Relaxed structures from a DFT study of interstitial Ag in YAl3N4 (Cm)

They can include metastable forms and reference structures, such as a clean host or a free molecule. Learned potentials proposed many of the starting structures, and made any amorphous part.

A periodic cell (AgAl27N36Y9, net moment 1 μB), relaxed in DD-RSH-CAM with forces of up to 0.20 eV/Å left:
73
Lattice="0 -9.8123 0 9.1326 0 5.0285 -8.6343 -4.9061 5.0669" pbc="T T T"
Y 0.08 -3.284 0.056
N 0.168 -4.981 1.349
N 0.062 -8.19 1.435
N 0.168 -1.588 1.352
N 2.79 -3.283 1.598
N 2.742 -9.769 2.348
N 2.742 -6.61 2.348
Al 1.78 -4.946 2.269
Al 1.78 -1.621 2.269
Al -1.399 -8.188 2.537
Al 1.551 -8.19 2.522
Al -1.337 -4.952 2.45
Al -1.338 -1.612 2.451
Al 4.651 -9.804 2.651
Al 4.652 -6.575 2.65
N -1.262 -3.282 3.373
N -1.346 -9.852 3.513
N -1.343 -6.522 3.513
N 4.848 -4.886 3.498
N 4.847 -1.681 3.499
N 4.919 -8.189 3.6
N -4.467 -3.276 3.614
Al -5.491 -11.488 3.659
Al -5.491 -4.881 3.658
N -4.682 -9.814 3.79
N -4.681 -6.553 3.792
N 1.14 -11.486 4.09
N 1.142 -4.893 4.09
Al -5.576 -8.185 4.266
N 0.991 -8.19 4.263
Al 6.477 -8.189 4.544
Al 6.44 -4.925 4.464
Al 0.286 -3.284 4.491
Al 6.44 -1.64 4.465
Al 0.226 -9.863 4.604
Al 0.227 -6.516 4.603
Y 3.15 -8.188 4.861
Y 3.195 -4.956 4.922
Y 3.192 -1.616 4.923
Y -2.682 -3.286 5.043
Y -8.424 -11.503 5.057
Y -2.874 -9.86 5.092
Y -2.87 -6.524 5.092
Y -8.423 -4.879 5.058
Ag -5.583 -13.092 5.713
N 3.339 -9.794 6.281
N 3.342 -6.589 6.282
N 3.377 -3.287 6.256
N -2.641 -11.488 6.432
N -2.614 -8.192 6.37
N 6.072 -4.956 6.415
N -2.642 -4.896 6.433
N 6.072 -1.607 6.416
N -0.021 -9.833 6.549
N 6.074 -8.188 6.503
N -0.022 -6.546 6.548
N -0.056 -3.284 6.459
Al 5.198 -3.281 6.836
Al 5.087 -9.764 6.972
Al 5.088 -6.61 6.973
Al -0.919 -11.459 7.178
Al -0.927 -8.189 7.154
Al -0.92 -4.919 7.179
Al 1.728 -3.282 7.215
Al 1.771 -9.779 7.328
Al 1.771 -6.596 7.326
Al -4.005 -8.189 7.575
N 1.898 -11.467 8.171
N 1.897 -4.907 8.17
N 1.923 -8.186 8.391
N -1.321 -8.188 9.039
N -1.272 -11.462 9.064
N -1.271 -4.914 9.065

A periodic cell (AgAl27N36Y9, charge -1), relaxed in DD-RSH-CAM with forces of up to 0.15 eV/Å left:
73
Lattice="0 -9.8123 0 9.1326 0 5.0285 -8.6343 -4.9061 5.0669" pbc="T T T"
N 0.229 -4.957 1.366
N 0.223 -1.616 1.363
N 0.051 -8.192 1.473
N 2.753 -3.283 2.417
Al -1.305 -4.935 2.462
Al 1.732 -4.922 2.46
Al -1.308 -1.63 2.464
Al 1.727 -1.647 2.455
N 2.739 -9.793 2.559
Al -1.434 -8.189 2.553
Al 1.513 -8.191 2.603
N 2.742 -6.588 2.573
Al 4.676 -9.809 2.696
Al 4.68 -6.572 2.695
Al 4.642 -3.285 2.68
Al -5.477 -8.175 3.23
N -1.265 -3.283 3.395
N -1.413 -9.851 3.521
N -1.413 -6.525 3.519
N -4.418 -3.273 3.46
N -4.663 -9.828 3.633
N 4.981 -8.19 3.607
N -4.654 -6.524 3.639
N 4.966 -4.927 3.57
N 4.966 -1.642 3.567
Al -5.494 -11.545 3.667
Al -5.493 -4.816 3.66
N 1.009 -11.442 4.215
N 1.011 -4.938 4.218
N 0.923 -8.19 4.33
Al 6.54 -8.19 4.539
Al 6.548 -4.937 4.483
Al 6.546 -1.629 4.483
Al 0.132 -9.849 4.649
Al 0.132 -6.531 4.648
Al 0.231 -3.284 4.568
Y 3.152 -8.195 4.795
Y 3.179 -4.971 4.833
Y 3.173 -1.603 4.826
Y -2.762 -3.288 5
Y -8.343 -11.517 5.072
Y -2.976 -9.838 5.096
Y -8.396 -8.193 5.067
Y -2.968 -6.546 5.099
Y -8.341 -4.865 5.072
Ag -5.649 -13.088 5.791
N 3.372 -3.286 6.155
N 3.365 -9.776 6.257
N 3.369 -6.617 6.269
N -2.682 -11.49 6.408
N -2.687 -8.195 6.419
N -2.685 -4.895 6.41
N 6.164 -4.933 6.377
N 6.163 -1.629 6.378
N 6.081 -8.187 6.476
N -0.096 -3.283 6.492
N -0.11 -9.838 6.561
N -0.113 -6.541 6.559
Al 5.219 -3.28 6.736
Al 5.18 -9.87 6.861
Al 5.186 -6.502 6.865
Al -0.955 -11.477 7.173
Al 1.695 -9.84 7.218
Al -0.966 -8.19 7.171
Al 1.691 -6.534 7.22
Al -0.956 -4.9 7.172
Al 1.725 -3.28 7.158
N 1.898 -11.471 8.111
N 1.897 -4.901 8.109
N 1.855 -8.185 8.174
N -1.195 -11.478 9.071
N -1.219 -8.189 9.068
N -1.195 -4.899 9.07

A periodic cell (AgAl27N36Y9, charge -2, net moment 1 μB), relaxed in DD-RSH-CAM:
73
Lattice="0 -9.8123 0 9.1326 0 5.0285 -8.6343 -4.9061 5.0669" pbc="T T T"
Y 0.128 -3.172 0.122
N -0.107 -4.931 1.327
N -0.195 -8.252 1.498
N 0.003 -1.48 1.463
Al 1.564 -4.69 2.171
Al 1.534 -8.625 2.253
Al 1.668 -1.634 2.305
Al -1.436 -11.372 2.631
Al -1.463 -4.895 2.596
Al -1.522 -8.172 2.687
N 2.841 -9.995 2.763
Al 4.731 -9.826 2.753
N -1.411 -6.485 3.617
N -1.389 -3.262 3.567
N -4.547 -3.173 3.611
N -1.501 -9.809 3.725
N 5.027 -8.157 3.655
N 5.152 -4.908 3.685
N 5.033 -1.643 3.665
N -4.787 -9.658 3.824
N -4.765 -6.402 3.944
Al -5.501 -11.452 4.023
N 1.1 -4.832 4.008
N 7.302 -3.216 4.02
N 1.006 -11.501 4.12
N 0.984 -8.191 4.078
Al -5.625 -4.607 4.15
Al -5.692 -8.044 4.399
Al 0.244 -6.509 4.523
Al 0.181 -9.83 4.632
Al 0.209 -3.276 4.597
Al 6.53 -1.482 4.714
Y 3.117 -8.175 4.763
Al 6.55 -8.232 4.773
Y 3.237 -4.932 4.766
Al 6.66 -4.923 4.807
Y 3.146 -1.544 4.821
Y -8.395 -4.839 5.059
Y -2.916 -13.007 5.159
Y -8.321 -11.585 5.201
Y -2.906 -6.53 5.206
Y -3.072 -9.83 5.317
N -6.417 -13.476 5.554
N 3.377 -3.279 6.102
N 3.365 -9.743 6.213
N 3.345 -6.535 6.185
N -6.324 -8.055 6.319
N -2.254 -11.435 6.475
N -2.363 -8.177 6.464
N 0.092 -6.477 6.503
N -2.605 -4.864 6.484
N 0.106 -3.297 6.538
N 6.056 -11.348 6.557
N 0.209 -9.775 6.579
N 5.987 -8.114 6.632
N 6.037 -4.897 6.58
Ag -5.513 -11.571 6.655
Al 5.082 -3.218 6.903
Al 5.006 -9.7 7.077
Al -0.619 -8.144 7.118
Al 4.965 -6.498 7.107
Al -0.552 -11.433 7.172
Al -0.848 -4.869 7.198
Al 1.873 -6.484 7.316
Al 1.895 -3.277 7.252
Al 1.945 -9.731 7.398
Al -3 -11.455 8.097
Al -3.031 -8.158 8.123
N 1.943 -11.428 8.245
N 1.954 -4.871 8.19
N 1.878 -8.085 8.362
N -1.248 -14.674 9.106
N -1.26 -11.478 9.118

A periodic cell (AgAl27N36Y9, charge -3), relaxed in DD-RSH-CAM:
73
Lattice="0 -9.8123 0 9.1326 0 5.0285 -8.6343 -4.9061 5.0669" pbc="T T T"
Y 0.143 -3.182 0.133
N -0.122 -4.933 1.334
N -0.21 -8.26 1.485
N -0.01 -1.498 1.475
Al 1.548 -4.728 2.202
Al 1.533 -8.587 2.267
Al 1.66 -1.625 2.319
Al -1.454 -11.378 2.641
Al -1.476 -4.889 2.606
Al -1.525 -8.176 2.688
N 2.845 -9.986 2.806
Al 4.739 -9.823 2.766
N 5.045 -8.147 3.648
N -1.424 -6.486 3.618
N -1.424 -3.259 3.587
N -4.573 -3.196 3.577
N -1.522 -9.814 3.727
N 5.162 -4.918 3.676
N 5.037 -1.649 3.666
N -4.766 -9.592 3.766
N -4.762 -6.396 3.932
N 1.063 -4.823 4.036
N 7.312 -3.22 4.025
N 0.988 -11.5 4.132
Al -5.437 -11.414 4.066
N 0.939 -8.206 4.103
Al -5.632 -4.617 4.14
Al -5.682 -8.032 4.38
Al 0.227 -6.512 4.529
Al 0.156 -9.834 4.647
Al 0.179 -3.269 4.618
Y 3.098 -8.166 4.718
Y 3.223 -4.947 4.735
Al 6.536 -1.485 4.713
Y 3.136 -11.354 4.815
Al 6.575 -8.217 4.765
Al 6.678 -4.937 4.801
Y -8.39 -4.856 5.067
Y -2.986 -12.983 5.182
Y -8.251 -11.591 5.223
Y -2.911 -6.529 5.209
Y -3.116 -9.838 5.327
N -6.43 -13.572 5.578
N 3.376 -3.295 6.071
N 3.368 -9.727 6.181
N 3.339 -6.538 6.172
N -6.323 -8.061 6.333
N -2.194 -11.426 6.464
N 6.048 -11.348 6.549
N -2.361 -8.179 6.466
N 0.081 -6.477 6.508
N -2.608 -4.859 6.484
Ag -5.511 -11.561 6.63
N 0.228 -9.772 6.597
N 5.997 -8.099 6.61
N 6.037 -4.9 6.567
N 0.127 -3.297 6.557
Al 5.07 -3.228 6.887
Al 5.007 -9.675 7.046
Al -0.615 -8.15 7.12
Al 4.964 -6.497 7.093
Al -0.519 -11.43 7.19
Al -0.846 -4.859 7.2
Al 1.868 -6.483 7.306
Al 1.923 -3.274 7.258
Al 1.973 -9.729 7.399
Al -2.977 -11.457 8.069
Al -3.021 -8.163 8.127
N 1.982 -11.424 8.244
N 1.948 -4.878 8.181
N 1.878 -8.076 8.361
N -1.249 -14.676 9.104
N -1.228 -11.477 9.12

A periodic cell (AgAl27N36Y9, net moment 1 μB), relaxed in DD-RSH-CAM with forces of up to 0.11 eV/Å left:
73
Lattice="0 -9.8123 0 9.1326 0 5.0285 -8.6343 -4.9061 5.0669" pbc="T T T"
N 0.197 -8.145 1.383
N 0.201 -4.969 1.381
N 0.197 -1.648 1.356
Al 1.888 -1.647 2.123
Al 1.812 -8.179 2.302
Al 1.822 -4.935 2.295
Al -1.301 -1.647 2.449
Al -1.269 -8.163 2.497
Al -1.266 -4.948 2.493
N 2.851 -6.557 2.628
Al 4.775 -6.556 2.76
N -1.244 -9.842 3.443
N -1.236 -3.268 3.435
N 4.801 -1.651 3.444
N -1.199 -6.553 3.505
N 4.904 -8.276 3.563
N 4.901 -4.836 3.562
N -4.548 -9.81 3.769
N -4.539 -3.285 3.781
N -4.646 -6.549 3.914
N 1.282 -1.646 3.997
N 1.191 -8.258 4.11
N 1.2 -4.846 4.107
Al -5.498 -8.234 4.346
Al -5.496 -4.87 4.347
Al 6.422 -1.646 4.444
Al 0.342 -9.853 4.505
Al 6.481 -8.205 4.513
Al 6.48 -4.899 4.512
Al 0.347 -3.252 4.499
Al 0.386 -6.551 4.56
Y -8.403 -11.462 5.026
Y 3.236 -8.179 4.957
Y 3.239 -4.924 4.965
Y 3.255 -1.644 4.983
Y -2.706 -13.075 5.075
Y -2.729 -9.855 5.074
Y -8.508 -8.211 5.109
Y -2.747 -6.557 5.053
Y -8.507 -4.901 5.108
Ag -5.393 -11.511 5.572
N 3.395 -6.555 6.327
N 3.424 -9.859 6.385
N -2.557 -8.192 6.381
N -2.557 -4.925 6.384
N 3.429 -3.242 6.393
N -2.583 -11.464 6.47
N 0.016 -9.8 6.471
N 6.142 -8.14 6.489
N 0.108 -6.552 6.545
N 6.141 -4.962 6.487
N 0.015 -3.307 6.468
N 6.084 -1.646 6.452
N -5.787 -14.697 6.611
N -5.785 -8.223 6.608
Al 5.229 -9.72 6.997
Al 5.233 -3.38 7.001
Al -0.864 -8.17 7.145
Al 5.106 -6.551 7.077
Al -0.863 -4.938 7.147
Al -0.831 -11.458 7.172
Al 1.755 -9.753 7.313
Al 1.756 -3.353 7.315
Al 1.897 -6.554 7.449
Al -3.974 -8.196 7.549
Al -3.975 -4.916 7.551
N 1.817 -11.458 8.074
Al 3.646 -11.452 8.195
N 2.003 -8.208 8.41
N 2.005 -4.898 8.409
N -1.295 -11.456 9.045
N -1.29 -8.168 9.035
N -1.288 -4.935 9.036

A periodic cell (AgAl27N36Y9, charge -1), relaxed in DD-RSH-CAM:
73
Lattice="0 -9.8123 0 9.1326 0 5.0285 -8.6343 -4.9061 5.0669" pbc="T T T"
N 0.242 -8.176 1.415
N 0.241 -4.938 1.411
N 0.24 -1.651 1.389
N 2.785 -9.825 2.479
Al -1.271 -8.206 2.523
Al 1.715 -8.239 2.542
Al -1.27 -4.905 2.522
Al 1.713 -4.87 2.54
N 2.786 -3.285 2.477
Al -1.287 -1.648 2.498
Al 1.755 -1.65 2.475
Al 4.685 -9.821 2.687
Al 4.686 -3.287 2.687
Al 4.874 -6.553 2.847
N 2.818 -6.547 2.932
N -1.345 -9.839 3.499
N -4.555 -9.739 3.477
N -1.342 -6.555 3.481
N -4.547 -3.387 3.466
N -1.347 -3.269 3.498
Al -5.444 -11.474 3.584
N 5.034 -8.228 3.647
N -4.513 -6.557 3.612
N 5.036 -4.879 3.645
N 5.006 -1.648 3.575
N 1.029 -11.458 4.23
N 0.992 -8.21 4.272
N 0.987 -4.892 4.269
Al 6.619 -8.212 4.524
Al 6.619 -4.895 4.523
Al 6.593 -1.644 4.483
Al 0.185 -9.843 4.636
Al 0.195 -6.552 4.61
Al 0.181 -3.26 4.634
Y 3.199 -8.116 4.835
Y 3.195 -4.967 4.828
Y 3.203 -1.639 4.838
Y -2.971 -13.076 5.046
Y -8.317 -11.464 5.046
Y -2.965 -9.854 5.05
Y -8.307 -8.206 5.085
Y -2.877 -6.556 5.097
Y -8.298 -4.907 5.086
Ag -5.475 -11.472 5.938
N 3.398 -9.769 6.196
N 3.399 -3.322 6.197
N -2.667 -8.226 6.411
N 6.242 -8.199 6.417
N 3.452 -6.535 6.391
N -2.666 -4.887 6.412
N 6.244 -4.913 6.413
N 6.202 -1.647 6.384
N -0.067 -13.093 6.543
N -2.624 -11.463 6.453
N -0.064 -9.823 6.544
N -0.109 -6.553 6.528
Al 5.256 -9.836 6.786
Al 5.262 -3.272 6.782
Al 5.41 -6.557 6.875
Al -0.896 -11.458 7.167
Al 1.737 -9.832 7.186
Al -0.943 -8.211 7.162
Al 1.645 -6.553 7.244
Al -0.942 -4.893 7.163
Al 1.732 -3.274 7.184
N 1.915 -11.46 8.067
Al 3.717 -4.987 8.138
N 1.91 -8.184 8.157
Al 3.721 -8.132 8.179
N 1.904 -4.921 8.151
N -1.183 -11.458 9.063
N -1.135 -8.18 9.072
N -1.132 -4.922 9.074

A periodic cell (AgAl27N36Y9, charge -2, net moment 1 μB), relaxed in DD-RSH-CAM with forces of up to 0.19 eV/Å left:
73
Lattice="0 -9.8123 0 9.1326 0 5.0285 -8.6343 -4.9061 5.0669" pbc="T T T"
N 0.221 -4.951 1.378
N 0.216 -1.618 1.375
N 0.068 -8.19 1.465
N 2.753 -3.281 2.42
Al -1.424 -8.188 2.546
Al -1.316 -4.927 2.472
Al 1.724 -4.926 2.479
Al -1.319 -1.635 2.471
Al 1.723 -1.637 2.472
Al 1.535 -8.185 2.598
N 2.748 -9.799 2.677
Al 4.684 -9.809 2.701
N 2.748 -6.573 2.692
Al 4.684 -6.567 2.703
Al 4.648 -3.283 2.689
N -1.301 -3.28 3.418
N -1.434 -9.849 3.521
N -1.431 -6.524 3.519
N -4.471 -3.285 3.451
N -4.637 -9.799 3.586
N 5.004 -8.188 3.605
N -4.626 -6.574 3.588
N 4.979 -4.918 3.58
N 4.98 -1.645 3.576
Al -5.502 -11.5 3.725
Al -5.5 -4.882 3.722
N 0.987 -11.448 4.226
N 0.986 -4.927 4.232
N 0.897 -8.189 4.319
Al 6.563 -8.189 4.534
Al 6.567 -4.93 4.483
Al 6.567 -1.634 4.483
Al 0.115 -9.847 4.642
Al 0.116 -6.531 4.642
Al 0.203 -3.282 4.586
Y 3.147 -8.19 4.759
Y 3.166 -4.987 4.829
Y 3.164 -1.588 4.824
Y -2.822 -3.285 5.01
Y -8.311 -11.502 5.076
Y -3.012 -9.835 5.096
Y -8.35 -8.193 5.078
Y -3.004 -6.547 5.098
Y -8.304 -4.878 5.077
Ag -5.667 -13.095 5.739
N 3.368 -3.284 6.114
N 3.365 -9.746 6.251
N 3.371 -6.644 6.261
N -2.673 -11.484 6.416
N -2.691 -8.193 6.416
N -2.672 -4.897 6.416
N 6.169 -4.925 6.372
N 6.167 -1.641 6.373
N 6.107 -8.191 6.45
N -0.091 -3.282 6.506
N -0.116 -9.836 6.553
N -0.118 -6.543 6.553
Al 5.18 -3.283 6.741
Al 5.194 -9.876 6.849
Al 5.203 -6.503 6.851
Al -0.948 -11.477 7.175
Al 1.687 -9.84 7.208
Al -0.966 -8.19 7.168
Al 1.685 -6.537 7.208
Al -0.947 -4.899 7.176
Al 1.754 -3.281 7.152
N 1.898 -11.465 8.087
Al 3.655 -8.183 8.121
N 1.899 -4.909 8.083
N 1.845 -8.187 8.159
N -1.176 -11.472 9.073
N -1.185 -8.188 9.073
N -1.172 -4.904 9.075
